Relaxed structures from a DFT study of these cases:
- a 2-atom Sn cluster on bare TaC(100)
- a single Sn adatom on bare TaC(100)
- a 3-atom Sn cluster on bare TaC(100)
- a 4-atom Sn cluster on bare TaC(100)
- a 5-atom Sn cluster on bare TaC(100)
- a 6-atom Sn cluster on bare TaC(100)

They can include metastable forms and reference structures, such as a clean host or a free molecule. Learned potentials proposed many of the starting structures, and made any amorphous part.

A slab (C52Sn3Ta52), relaxed in PBEsol with the first 52 atoms held:
107
Lattice="11.3545 0 0 0 11.3545 0 0 0 25.2" pbc="T T F"
C 0 0 2
Ta 2.184 0.437 2
C 4.367 0.873 2
Ta 6.551 1.31 2
C 8.734 1.747 2
Ta 10.918 2.184 2
C 1.747 2.62 2
Ta 3.93 3.057 2
C 6.114 3.494 2
Ta 8.298 3.93 2
C 10.481 4.367 2
Ta 1.31 4.804 2
C 3.494 5.24 2
Ta 5.677 5.677 2
C 7.861 6.114 2
Ta 10.044 6.551 2
C 0.873 6.987 2
Ta 3.057 7.424 2
C 5.24 7.861 2
Ta 7.424 8.298 2
C 9.608 8.734 2
Ta 0.437 9.171 2
C 2.62 9.608 2
Ta 4.804 10.044 2
C 6.987 10.481 2
Ta 9.171 10.918 2
Ta 0 0 4.227
C 2.184 0.437 4.227
Ta 4.367 0.873 4.227
C 6.551 1.31 4.227
Ta 8.734 1.747 4.227
C 10.918 2.184 4.227
Ta 1.747 2.62 4.227
C 3.93 3.057 4.227
Ta 6.114 3.494 4.227
C 8.298 3.93 4.227
Ta 10.481 4.367 4.227
C 1.31 4.804 4.227
Ta 3.494 5.24 4.227
C 5.677 5.677 4.227
Ta 7.861 6.114 4.227
C 10.044 6.551 4.227
Ta 0.873 6.987 4.227
C 3.057 7.424 4.227
Ta 5.24 7.861 4.227
C 7.424 8.298 4.227
Ta 9.608 8.734 4.227
C 0.437 9.171 4.227
Ta 2.62 9.608 4.227
C 4.804 10.044 4.227
Ta 6.987 10.481 4.227
C 9.171 10.918 4.227
Ta 2.165 0.445 6.401
Ta 6.554 1.321 6.383
Ta 3.93 3.07 6.397
Ta 1.311 4.792 6.396
Ta 10.04 6.541 6.383
Ta 3.077 7.415 6.401
Ta 7.414 8.284 6.397
Ta 0.439 9.182 6.379
Ta 4.801 10.034 6.379
Ta 9.182 10.93 6.397
C 11.351 0.002 6.466
C 4.362 0.875 6.457
C 8.73 1.748 6.472
Ta 10.909 2.187 6.465
C 1.746 2.622 6.466
C 6.117 3.494 6.471
Ta 8.298 3.929 6.48
C 10.479 4.369 6.471
C 3.495 5.239 6.467
Ta 5.686 5.676 6.465
C 7.865 6.111 6.472
C 0.879 6.987 6.457
C 5.244 7.861 6.466
C 9.606 8.735 6.456
C 2.62 9.607 6.459
C 6.989 10.48 6.456
Ta 4.363 0.852 8.519
Ta 0.878 7.009 8.518
Ta 9.612 8.744 8.519
Ta 2.62 9.608 8.524
Ta 6.983 10.472 8.518
Ta 8.694 1.685 8.584
C 10.902 2.19 8.608
Ta 1.79 2.616 8.557
Ta 6.065 3.438 8.581
Ta 10.53 4.423 8.581
Ta 3.451 5.245 8.558
C 5.693 5.671 8.608
Ta 7.901 6.176 8.583
Ta 5.231 7.904 8.557
Ta 0.009 11.311 8.557
C 2.184 0.431 8.692
C 6.531 1.289 8.704
C 3.918 3.041 8.71
C 8.298 3.93 8.655
C 1.323 4.82 8.709
C 10.064 6.572 8.704
C 3.057 7.431 8.692
C 7.436 8.314 8.7
C 0.443 9.171 8.706
C 4.798 10.044 8.706
C 9.159 10.902 8.7
Sn 10.948 2.151 10.825
Sn 5.648 5.709 10.825
Sn 8.298 3.93 10.909

A slab (C52Sn4Ta52), relaxed in r2SCAN+rVV10 with the first 52 atoms held:
108
Lattice="11.3545 0 0 0 11.3545 0 0 0 25.2" pbc="T T F"
C 0 0 2
Ta 2.184 0.437 2
C 4.367 0.873 2
Ta 6.551 1.31 2
C 8.734 1.747 2
Ta 10.918 2.184 2
C 1.747 2.62 2
Ta 3.93 3.057 2
C 6.114 3.494 2
Ta 8.298 3.93 2
C 10.481 4.367 2
Ta 1.31 4.804 2
C 3.494 5.24 2
Ta 5.677 5.677 2
C 7.861 6.114 2
Ta 10.044 6.551 2
C 0.873 6.987 2
Ta 3.057 7.424 2
C 5.24 7.861 2
Ta 7.424 8.298 2
C 9.608 8.734 2
Ta 0.437 9.171 2
C 2.62 9.608 2
Ta 4.804 10.044 2
C 6.987 10.481 2
Ta 9.171 10.918 2
Ta 0 0 4.227
C 2.184 0.437 4.227
Ta 4.367 0.873 4.227
C 6.551 1.31 4.227
Ta 8.734 1.747 4.227
C 10.918 2.184 4.227
Ta 1.747 2.62 4.227
C 3.93 3.057 4.227
Ta 6.114 3.494 4.227
C 8.298 3.93 4.227
Ta 10.481 4.367 4.227
C 1.31 4.804 4.227
Ta 3.494 5.24 4.227
C 5.677 5.677 4.227
Ta 7.861 6.114 4.227
C 10.044 6.551 4.227
Ta 0.873 6.987 4.227
C 3.057 7.424 4.227
Ta 5.24 7.861 4.227
C 7.424 8.298 4.227
Ta 9.608 8.734 4.227
C 0.437 9.171 4.227
Ta 2.62 9.608 4.227
C 4.804 10.044 4.227
Ta 6.987 10.481 4.227
C 9.171 10.918 4.227
Ta 6.553 1.318 6.406
Ta 8.295 3.923 6.406
Ta 5.675 5.669 6.4
Ta 10.053 6.549 6.401
Ta 3.049 7.426 6.406
Ta 7.424 8.297 6.388
Ta 0.444 9.169 6.406
Ta 4.795 10.046 6.401
Ta 9.173 10.926 6.4
C 0 0 6.481
Ta 2.179 0.436 6.459
C 4.367 0.873 6.481
C 8.733 1.747 6.483
Ta 10.917 2.188 6.459
C 1.747 2.62 6.507
Ta 3.931 3.052 6.459
C 6.115 3.493 6.483
C 10.481 4.367 6.481
Ta 1.315 4.804 6.459
C 3.494 5.241 6.481
C 7.863 6.114 6.468
C 0.874 6.989 6.483
C 5.24 7.859 6.468
C 9.608 8.736 6.468
C 2.62 9.606 6.483
C 6.985 10.481 6.468
Ta 7.848 6.133 8.54
Ta 5.26 7.874 8.54
Ta 9.588 8.722 8.54
Ta 7 10.462 8.54
Ta 4.443 0.822 8.583
Ta 8.694 1.728 8.579
Ta 6.154 3.512 8.579
Ta 10.405 4.418 8.583
Ta 3.545 5.316 8.583
Ta 0.855 7.027 8.579
Ta 2.639 9.568 8.579
Ta 11.303 11.279 8.583
C 2.181 0.439 8.662
C 6.558 1.302 8.734
C 10.92 2.186 8.662
Ta 1.747 2.62 8.673
C 3.928 3.055 8.662
C 8.29 3.939 8.734
C 1.312 4.801 8.662
C 5.686 5.687 8.722
C 10.035 6.559 8.722
C 3.066 7.432 8.734
C 7.424 8.297 8.722
C 0.428 9.163 8.734
C 4.813 10.036 8.722
C 9.162 10.908 8.722
Sn 2.19 0.37 10.928
Sn 10.851 2.176 10.928
Sn 3.997 3.064 10.928
Sn 1.303 4.871 10.928

A slab (C52Sn4Ta52), relaxed in r2SCAN+rVV10 with the first 52 atoms held:
108
Lattice="11.3545 0 0 0 11.3545 0 0 0 25.2" pbc="T T F"
C 0 0 2
Ta 2.184 0.437 2
C 4.367 0.873 2
Ta 6.551 1.31 2
C 8.734 1.747 2
Ta 10.918 2.184 2
C 1.747 2.62 2
Ta 3.93 3.057 2
C 6.114 3.494 2
Ta 8.298 3.93 2
C 10.481 4.367 2
Ta 1.31 4.804 2
C 3.494 5.24 2
Ta 5.677 5.677 2
C 7.861 6.114 2
Ta 10.044 6.551 2
C 0.873 6.987 2
Ta 3.057 7.424 2
C 5.24 7.861 2
Ta 7.424 8.298 2
C 9.608 8.734 2
Ta 0.437 9.171 2
C 2.62 9.608 2
Ta 4.804 10.044 2
C 6.987 10.481 2
Ta 9.171 10.918 2
Ta 0 0 4.227
C 2.184 0.437 4.227
Ta 4.367 0.873 4.227
C 6.551 1.31 4.227
Ta 8.734 1.747 4.227
C 10.918 2.184 4.227
Ta 1.747 2.62 4.227
C 3.93 3.057 4.227
Ta 6.114 3.494 4.227
C 8.298 3.93 4.227
Ta 10.481 4.367 4.227
C 1.31 4.804 4.227
Ta 3.494 5.24 4.227
C 5.677 5.677 4.227
Ta 7.861 6.114 4.227
C 10.044 6.551 4.227
Ta 0.873 6.987 4.227
C 3.057 7.424 4.227
Ta 5.24 7.861 4.227
C 7.424 8.298 4.227
Ta 9.608 8.734 4.227
C 0.437 9.171 4.227
Ta 2.62 9.608 4.227
C 4.804 10.044 4.227
Ta 6.987 10.481 4.227
C 9.171 10.918 4.227
Ta 2.193 0.435 6.395
Ta 10.908 2.177 6.387
Ta 3.946 3.064 6.417
Ta 8.281 3.922 6.417
Ta 1.318 4.81 6.386
Ta 10.034 6.553 6.395
Ta 3.063 7.43 6.409
Ta 0.436 9.171 6.404
Ta 9.164 10.912 6.409
C 4.372 0.878 6.488
Ta 6.551 1.315 6.466
C 8.734 1.743 6.484
C 1.747 2.623 6.475
C 6.113 3.494 6.478
C 10.479 4.365 6.475
C 3.493 5.244 6.483
Ta 5.676 5.673 6.467
C 7.855 6.108 6.486
C 0.874 6.99 6.476
C 5.246 7.863 6.492
Ta 7.418 8.294 6.458
C 9.606 8.731 6.483
C 2.619 9.611 6.483
Ta 4.808 10.047 6.459
C 6.981 10.479 6.49
C 0.001 11.352 6.475
Ta 0.004 0.007 8.544
Ta 1.729 2.625 8.544
Ta 10.498 4.362 8.543
Ta 0.868 6.98 8.545
Ta 4.302 0.919 8.601
C 6.551 1.305 8.645
Ta 8.792 1.759 8.584
Ta 6.114 3.493 8.606
Ta 3.435 5.228 8.583
C 5.676 5.681 8.646
Ta 7.925 6.069 8.6
Ta 5.182 7.837 8.62
Ta 9.661 8.741 8.573
Ta 2.565 9.601 8.573
Ta 7.044 10.504 8.619
C 2.175 0.45 8.723
C 10.922 2.181 8.732
C 3.909 3.066 8.709
C 8.318 3.921 8.709
C 1.304 4.806 8.733
C 10.051 6.537 8.721
C 3.036 7.434 8.714
C 7.422 8.289 8.674
C 4.803 10.053 8.675
C 9.19 10.908 8.713
C 0.436 9.171 8.753
Sn 6.575 1.384 10.903
Sn 5.646 5.601 10.902
Sn 7.397 8.22 10.959
Sn 4.825 10.119 10.959

A slab (C52Sn4Ta52), relaxed in r2SCAN+rVV10 with the first 52 atoms held:
108
Lattice="11.3545 0 0 0 11.3545 0 0 0 25.2" pbc="T T F"
C 0 0 2
Ta 2.184 0.437 2
C 4.367 0.873 2
Ta 6.551 1.31 2
C 8.734 1.747 2
Ta 10.918 2.184 2
C 1.747 2.62 2
Ta 3.93 3.057 2
C 6.114 3.494 2
Ta 8.298 3.93 2
C 10.481 4.367 2
Ta 1.31 4.804 2
C 3.494 5.24 2
Ta 5.677 5.677 2
C 7.861 6.114 2
Ta 10.044 6.551 2
C 0.873 6.987 2
Ta 3.057 7.424 2
C 5.24 7.861 2
Ta 7.424 8.298 2
C 9.608 8.734 2
Ta 0.437 9.171 2
C 2.62 9.608 2
Ta 4.804 10.044 2
C 6.987 10.481 2
Ta 9.171 10.918 2
Ta 0 0 4.227
C 2.184 0.437 4.227
Ta 4.367 0.873 4.227
C 6.551 1.31 4.227
Ta 8.734 1.747 4.227
C 10.918 2.184 4.227
Ta 1.747 2.62 4.227
C 3.93 3.057 4.227
Ta 6.114 3.494 4.227
C 8.298 3.93 4.227
Ta 10.481 4.367 4.227
C 1.31 4.804 4.227
Ta 3.494 5.24 4.227
C 5.677 5.677 4.227
Ta 7.861 6.114 4.227
C 10.044 6.551 4.227
Ta 0.873 6.987 4.227
C 3.057 7.424 4.227
Ta 5.24 7.861 4.227
C 7.424 8.298 4.227
Ta 9.608 8.734 4.227
C 0.437 9.171 4.227
Ta 2.62 9.608 4.227
C 4.804 10.044 4.227
Ta 6.987 10.481 4.227
C 9.171 10.918 4.227
Ta 2.2 0.428 6.402
Ta 6.538 1.306 6.418
Ta 10.916 2.187 6.385
Ta 3.943 3.061 6.412
Ta 8.281 3.937 6.406
Ta 1.319 4.832 6.412
Ta 10.049 6.549 6.393
Ta 7.416 8.294 6.414
Ta 0.455 9.151 6.413
Ta 9.161 10.916 6.382
C 4.365 0.871 6.471
C 8.732 1.746 6.472
C 1.746 2.626 6.473
C 6.11 3.495 6.475
C 10.477 4.366 6.471
C 3.494 5.245 6.493
Ta 5.674 5.684 6.465
C 7.86 6.115 6.478
C 0.879 6.99 6.468
Ta 3.057 7.426 6.5
C 5.246 7.861 6.515
C 9.608 8.734 6.477
C 2.624 9.604 6.498
Ta 4.81 10.038 6.466
C 6.986 10.48 6.477
C 0.003 11.353 6.471
Ta 11.344 0.008 8.538
Ta 8.746 1.752 8.543
Ta 1.726 2.613 8.542
Ta 10.484 4.349 8.541
Ta 9.615 8.748 8.544
Ta 4.339 0.92 8.578
Ta 6.135 3.444 8.583
Ta 3.466 5.185 8.611
C 5.657 5.687 8.636
Ta 7.924 6.116 8.586
Ta 0.803 6.972 8.6
Ta 2.573 9.644 8.613
C 4.795 10.026 8.638
Ta 7.045 10.509 8.588
C 2.17 0.448 8.717
C 6.561 1.321 8.715
C 10.916 2.186 8.714
C 3.919 3.046 8.731
C 8.309 3.916 8.699
C 1.296 4.787 8.709
C 10.041 6.55 8.746
C 3.084 7.433 8.672
Ta 5.316 7.876 8.688
C 7.445 8.299 8.718
C 0.425 9.187 8.708
C 9.18 10.92 8.728
Sn 5.988 5.441 10.875
Sn 2.527 7.305 10.904
Sn 5.027 10.39 10.874
Sn 5.031 7.821 12.199

A slab (C52Sn4Ta52), relaxed in r2SCAN+rVV10 with the first 52 atoms held:
108
Lattice="11.3545 0 0 0 11.3545 0 0 0 25.2" pbc="T T F"
C 0 0 2
Ta 2.184 0.437 2
C 4.367 0.873 2
Ta 6.551 1.31 2
C 8.734 1.747 2
Ta 10.918 2.184 2
C 1.747 2.62 2
Ta 3.93 3.057 2
C 6.114 3.494 2
Ta 8.298 3.93 2
C 10.481 4.367 2
Ta 1.31 4.804 2
C 3.494 5.24 2
Ta 5.677 5.677 2
C 7.861 6.114 2
Ta 10.044 6.551 2
C 0.873 6.987 2
Ta 3.057 7.424 2
C 5.24 7.861 2
Ta 7.424 8.298 2
C 9.608 8.734 2
Ta 0.437 9.171 2
C 2.62 9.608 2
Ta 4.804 10.044 2
C 6.987 10.481 2
Ta 9.171 10.918 2
Ta 0 0 4.227
C 2.184 0.437 4.227
Ta 4.367 0.873 4.227
C 6.551 1.31 4.227
Ta 8.734 1.747 4.227
C 10.918 2.184 4.227
Ta 1.747 2.62 4.227
C 3.93 3.057 4.227
Ta 6.114 3.494 4.227
C 8.298 3.93 4.227
Ta 10.481 4.367 4.227
C 1.31 4.804 4.227
Ta 3.494 5.24 4.227
C 5.677 5.677 4.227
Ta 7.861 6.114 4.227
C 10.044 6.551 4.227
Ta 0.873 6.987 4.227
C 3.057 7.424 4.227
Ta 5.24 7.861 4.227
C 7.424 8.298 4.227
Ta 9.608 8.734 4.227
C 0.437 9.171 4.227
Ta 2.62 9.608 4.227
C 4.804 10.044 4.227
Ta 6.987 10.481 4.227
C 9.171 10.918 4.227
Ta 2.171 0.431 6.418
Ta 6.548 1.312 6.385
Ta 10.93 2.189 6.412
Ta 3.915 3.061 6.404
Ta 8.308 3.96 6.413
Ta 5.683 5.676 6.394
Ta 3.048 7.422 6.415
Ta 7.441 8.277 6.414
Ta 4.794 10.042 6.383
Ta 9.187 10.909 6.401
C 4.365 0.872 6.473
C 8.733 1.752 6.473
C 1.743 2.62 6.474
C 6.11 3.492 6.472
C 10.481 4.372 6.49
Ta 1.301 4.809 6.462
C 3.492 5.241 6.482
C 7.866 6.116 6.469
Ta 10.043 6.551 6.499
C 0.878 6.988 6.515
C 5.24 7.859 6.477
C 9.612 8.731 6.498
Ta 0.446 9.165 6.465
C 2.62 9.606 6.476
C 6.991 10.478 6.471
C 11.352 11.353 6.471
Ta 4.381 0.877 8.543
Ta 8.711 1.739 8.543
Ta 6.117 3.476 8.542
Ta 5.246 7.872 8.545
Ta 6.977 10.487 8.539
Ta 11.325 0.048 8.578
Ta 1.773 2.571 8.581
Ta 10.452 4.309 8.613
C 1.293 4.816 8.633
Ta 3.552 5.239 8.584
Ta 7.79 6.099 8.602
Ta 9.561 8.772 8.609
C 0.427 9.154 8.639
Ta 2.681 9.636 8.589
C 2.195 0.448 8.714
C 6.549 1.312 8.715
C 10.906 2.171 8.729
C 3.94 3.043 8.701
C 8.283 3.912 8.709
C 5.673 5.675 8.746
C 10.07 6.561 8.673
Ta 0.95 7.005 8.686
C 3.077 7.423 8.721
C 7.414 8.312 8.711
C 4.813 10.046 8.729
C 9.158 10.928 8.717
Sn 1.525 4.549 10.877
Sn 9.531 6.391 10.909
Sn 0.687 9.533 10.873
Sn 0.671 6.972 12.203

A slab (C52Sn4Ta52), relaxed in RPBE with the first 52 atoms held:
108
Lattice="11.3545 0 0 0 11.3545 0 0 0 25.2" pbc="T T F"
C 0 0 2
Ta 2.184 0.437 2
C 4.367 0.873 2
Ta 6.551 1.31 2
C 8.734 1.747 2
Ta 10.918 2.184 2
C 1.747 2.62 2
Ta 3.93 3.057 2
C 6.114 3.494 2
Ta 8.298 3.93 2
C 10.481 4.367 2
Ta 1.31 4.804 2
C 3.494 5.24 2
Ta 5.677 5.677 2
C 7.861 6.114 2
Ta 10.044 6.551 2
C 0.873 6.987 2
Ta 3.057 7.424 2
C 5.24 7.861 2
Ta 7.424 8.298 2
C 9.608 8.734 2
Ta 0.437 9.171 2
C 2.62 9.608 2
Ta 4.804 10.044 2
C 6.987 10.481 2
Ta 9.171 10.918 2
Ta 0 0 4.227
C 2.184 0.437 4.227
Ta 4.367 0.873 4.227
C 6.551 1.31 4.227
Ta 8.734 1.747 4.227
C 10.918 2.184 4.227
Ta 1.747 2.62 4.227
C 3.93 3.057 4.227
Ta 6.114 3.494 4.227
C 8.298 3.93 4.227
Ta 10.481 4.367 4.227
C 1.31 4.804 4.227
Ta 3.494 5.24 4.227
C 5.677 5.677 4.227
Ta 7.861 6.114 4.227
C 10.044 6.551 4.227
Ta 0.873 6.987 4.227
C 3.057 7.424 4.227
Ta 5.24 7.861 4.227
C 7.424 8.298 4.227
Ta 9.608 8.734 4.227
C 0.437 9.171 4.227
Ta 2.62 9.608 4.227
C 4.804 10.044 4.227
Ta 6.987 10.481 4.227
C 9.171 10.918 4.227
Ta 6.552 1.316 6.439
Ta 8.296 3.925 6.439
Ta 5.676 5.67 6.434
Ta 10.051 6.549 6.434
Ta 3.051 7.425 6.439
Ta 7.424 8.297 6.421
Ta 0.443 9.17 6.439
Ta 4.797 10.046 6.434
Ta 9.172 10.925 6.434
C -0.001 0 6.513
Ta 2.18 0.435 6.491
C 4.367 0.873 6.513
C 8.733 1.747 6.511
Ta 10.916 2.187 6.491
C 1.747 2.62 6.545
Ta 3.933 3.053 6.491
C 6.116 3.493 6.511
C 10.481 4.368 6.513
Ta 1.314 4.806 6.491
C 3.494 5.24 6.513
C 7.863 6.114 6.496
C 0.874 6.989 6.511
C 5.24 7.858 6.496
C 9.608 8.737 6.496
C 2.62 9.606 6.511
C 6.985 10.481 6.496
Ta 4.431 0.828 8.643
Ta 8.696 1.731 8.635
Ta 6.152 3.51 8.635
Ta 10.418 4.412 8.643
Ta 3.539 5.304 8.643
Ta 7.853 6.131 8.596
Ta 0.857 7.026 8.635
Ta 5.258 7.869 8.596
Ta 9.59 8.726 8.596
Ta 2.637 9.569 8.635
Ta 6.996 10.464 8.596
Ta 11.309 11.291 8.643
C 2.181 0.437 8.735
C 10.918 2.186 8.735
Ta 1.747 2.62 8.738
C 3.93 3.054 8.735
C 1.313 4.804 8.735
C 6.557 1.301 8.805
C 8.291 3.939 8.805
C 5.688 5.686 8.793
C 10.036 6.561 8.793
C 3.066 7.431 8.805
C 7.424 8.297 8.793
C 0.428 9.164 8.805
C 4.812 10.034 8.793
C 9.161 10.909 8.793
Sn 2.197 0.339 11.056
Sn 10.819 2.17 11.056
Sn 4.028 3.071 11.056
Sn 1.296 4.902 11.056

A slab (C52Sn4Ta52), relaxed in PBEsol with the first 52 atoms held:
108
Lattice="11.3545 0 0 0 11.3545 0 0 0 25.2" pbc="T T F"
C 0 0 2
Ta 2.184 0.437 2
C 4.367 0.873 2
Ta 6.551 1.31 2
C 8.734 1.747 2
Ta 10.918 2.184 2
C 1.747 2.62 2
Ta 3.93 3.057 2
C 6.114 3.494 2
Ta 8.298 3.93 2
C 10.481 4.367 2
Ta 1.31 4.804 2
C 3.494 5.24 2
Ta 5.677 5.677 2
C 7.861 6.114 2
Ta 10.044 6.551 2
C 0.873 6.987 2
Ta 3.057 7.424 2
C 5.24 7.861 2
Ta 7.424 8.298 2
C 9.608 8.734 2
Ta 0.437 9.171 2
C 2.62 9.608 2
Ta 4.804 10.044 2
C 6.987 10.481 2
Ta 9.171 10.918 2
Ta 0 0 4.227
C 2.184 0.437 4.227
Ta 4.367 0.873 4.227
C 6.551 1.31 4.227
Ta 8.734 1.747 4.227
C 10.918 2.184 4.227
Ta 1.747 2.62 4.227
C 3.93 3.057 4.227
Ta 6.114 3.494 4.227
C 8.298 3.93 4.227
Ta 10.481 4.367 4.227
C 1.31 4.804 4.227
Ta 3.494 5.24 4.227
C 5.677 5.677 4.227
Ta 7.861 6.114 4.227
C 10.044 6.551 4.227
Ta 0.873 6.987 4.227
C 3.057 7.424 4.227
Ta 5.24 7.861 4.227
C 7.424 8.298 4.227
Ta 9.608 8.734 4.227
C 0.437 9.171 4.227
Ta 2.62 9.608 4.227
C 4.804 10.044 4.227
Ta 6.987 10.481 4.227
C 9.171 10.918 4.227
Ta 2.179 0.435 6.449
Ta 6.552 1.317 6.397
Ta 10.916 2.188 6.449
Ta 3.932 3.052 6.449
Ta 8.296 3.923 6.397
Ta 1.315 4.805 6.449
Ta 5.676 5.669 6.392
Ta 10.053 6.55 6.392
Ta 3.05 7.426 6.397
Ta 7.424 8.297 6.382
Ta 0.444 9.169 6.397
Ta 4.796 10.045 6.392
Ta 9.172 10.926 6.392
C 4.368 0.872 6.464
C 8.731 1.747 6.466
C 1.747 2.62 6.485
C 6.117 3.493 6.466
C 10.48 4.368 6.464
C 3.495 5.242 6.464
C 7.864 6.113 6.453
C 0.874 6.99 6.466
C 5.24 7.858 6.453
C 9.608 8.737 6.453
C 2.62 9.605 6.466
C 6.984 10.482 6.453
C 11.353 11.353 6.464
Ta 7.85 6.132 8.519
Ta 5.259 7.871 8.519
Ta 9.589 8.724 8.519
Ta 6.998 10.463 8.519
C 2.18 0.439 8.641
Ta 4.439 0.823 8.56
Ta 8.695 1.73 8.555
C 10.92 2.187 8.641
Ta 1.747 2.62 8.637
C 3.928 3.054 8.641
Ta 6.153 3.511 8.555
Ta 10.409 4.417 8.56
C 1.313 4.802 8.641
Ta 3.544 5.312 8.56
Ta 0.856 7.026 8.555
Ta 2.638 9.569 8.555
Ta 11.304 11.283 8.56
C 6.557 1.301 8.712
C 8.291 3.939 8.712
C 5.687 5.686 8.701
C 10.036 6.561 8.701
C 3.066 7.431 8.712
C 7.424 8.297 8.7
C 0.428 9.164 8.712
C 4.812 10.034 8.701
C 9.161 10.909 8.701
Sn 2.189 0.373 10.89
Sn 10.855 2.178 10.89
Sn 3.993 3.063 10.891
Sn 1.304 4.867 10.89

A slab (C52Sn4Ta52), relaxed in RPBE with the first 52 atoms held:
108
Lattice="11.3545 0 0 0 11.3545 0 0 0 25.2" pbc="T T F"
C 0 0 2
Ta 2.184 0.437 2
C 4.367 0.873 2
Ta 6.551 1.31 2
C 8.734 1.747 2
Ta 10.918 2.184 2
C 1.747 2.62 2
Ta 3.93 3.057 2
C 6.114 3.494 2
Ta 8.298 3.93 2
C 10.481 4.367 2
Ta 1.31 4.804 2
C 3.494 5.24 2
Ta 5.677 5.677 2
C 7.861 6.114 2
Ta 10.044 6.551 2
C 0.873 6.987 2
Ta 3.057 7.424 2
C 5.24 7.861 2
Ta 7.424 8.298 2
C 9.608 8.734 2
Ta 0.437 9.171 2
C 2.62 9.608 2
Ta 4.804 10.044 2
C 6.987 10.481 2
Ta 9.171 10.918 2
Ta 0 0 4.227
C 2.184 0.437 4.227
Ta 4.367 0.873 4.227
C 6.551 1.31 4.227
Ta 8.734 1.747 4.227
C 10.918 2.184 4.227
Ta 1.747 2.62 4.227
C 3.93 3.057 4.227
Ta 6.114 3.494 4.227
C 8.298 3.93 4.227
Ta 10.481 4.367 4.227
C 1.31 4.804 4.227
Ta 3.494 5.24 4.227
C 5.677 5.677 4.227
Ta 7.861 6.114 4.227
C 10.044 6.551 4.227
Ta 0.873 6.987 4.227
C 3.057 7.424 4.227
Ta 5.24 7.861 4.227
C 7.424 8.298 4.227
Ta 9.608 8.734 4.227
C 0.437 9.171 4.227
Ta 2.62 9.608 4.227
C 4.804 10.044 4.227
Ta 6.987 10.481 4.227
C 9.171 10.918 4.227
Ta 2.195 0.428 6.439
Ta 6.542 1.309 6.45
Ta 10.915 2.187 6.421
Ta 3.937 3.064 6.448
Ta 8.287 3.933 6.44
Ta 1.317 4.827 6.445
Ta 10.051 6.551 6.437
Ta 7.415 8.292 6.449
Ta 0.452 9.156 6.447
Ta 9.164 10.914 6.421
C 4.364 0.874 6.494
C 8.733 1.745 6.499
C 1.745 2.624 6.499
C 6.111 3.493 6.496
C 10.479 4.367 6.499
C 3.492 5.247 6.514
Ta 5.667 5.676 6.488
C 7.859 6.113 6.512
C 0.875 6.99 6.503
Ta 3.052 7.426 6.516
C 5.241 7.86 6.544
C 9.607 8.733 6.505
C 2.623 9.604 6.518
Ta 4.801 10.04 6.49
C 6.985 10.478 6.511
C 0.001 11.353 6.5
Ta 11.344 0.007 8.595
Ta 4.351 0.923 8.627
Ta 8.745 1.747 8.599
Ta 1.729 2.612 8.597
Ta 6.14 3.45 8.63
Ta 10.484 4.354 8.599
Ta 7.908 6.113 8.633
Ta 9.611 8.743 8.602
Ta 7.027 10.501 8.634
Ta 3.459 5.189 8.661
C 5.669 5.686 8.709
Ta 0.824 6.978 8.662
Ta 5.293 7.868 8.737
Ta 2.575 9.644 8.664
C 4.803 10.03 8.707
C 2.168 0.451 8.783
C 6.56 1.314 8.787
C 10.915 2.185 8.787
C 3.92 3.046 8.794
C 8.306 3.918 8.775
C 1.298 4.792 8.79
C 10.04 6.55 8.818
C 3.077 7.432 8.755
C 7.439 8.297 8.795
C 0.425 9.184 8.788
C 9.175 10.918 8.799
Sn 5.715 5.324 11.006
Sn 4.748 10.389 11.002
Sn 2.609 7.327 11.093
Sn 5.242 7.859 12.398
